formula & space group & theory & result \\
\hline
VZr$_{3}$S$_{7}$Se & P3m1 & HSE06 hybrid DFT & calculated band gap 0.23 eV \\
MgHg$_{4}$Zn$_{2}$Te$_{7}$ & Imm2 & SG4 & E$_{form}$ -0.26 eV per atom \\